First-principles data

Task: estimate the r²SCAN with HSE06 band edges result for a Tm-for-Li substitution in Li3AlN2 [Ia-3] (remark: further charges may be stable).
Answer: N_unpaired (excluding 4f, q = +2) 0.00 and N_unpaired (excluding 4f, q = +1) 1

Task: estimate the r²SCAN+rVV10 with HSE06 band edges result for a H interstitial defect in ZnTe.
Answer: (+/-) level relative to the valence band maximum 1.02 eV and (+/-) level's depth below the conduction band minimum 1.30 eV

Q: What does hybrid DFT (HSE06) give for a Ca-for-Y substitution next to a Ca-for-Y substitution in cubic Y2O3 (remark: the host may rearrange around Ca_Y–Ca_Y(+1); the host may rearrange around Ca_Y(+1))?
A: The pair binding energy (Ca_Y[0] + Ca_Y[+] → (Ca_Y–Ca_Y)[+], positive = bound) is 0.70 eV.

Task: estimate the r²SCAN+rVV10 result for the (001) surface of Sr3ScSb3 [P21/c] (ending in Sr over Sb, from the bulk band edges).
Answer: EA 2.16 eV

Task: estimate the hybrid DFT (HSE06) result for K interstitial migration in WS2 [P63/mmc] (bulk 2H, 1+ charge state) (remark: r2SCAN's barrier changed by -0.36 eV from the smaller supercell to the larger, so it may not be converged in the cell's size).
Answer: migration barrier in the (0 0 1) plane 1.47 eV

Q: What does DFT (r2SCAN) give for the (10-10) surface of CaAuP [P63/mmc] (top layer a half-occupied layer of Ca, then AuP)?
A: The outward displacement of the outermost Ca atoms relative to the slab centre is -0.44 Å.

Task: estimate the r²SCAN with HSE06 band edges result for Mo on V's site in Sr2V2O7 [C2/m].
Answer: luminescence band width at room temperature for capture of a hole by the defect with charge 0 0.63 eV

Task: estimate the r²SCAN+U result for the (010) surface of NiVO3 [P-1] (top layer O, then Ni, from the bulk band edges).
Answer: ionisation energy 5.43 eV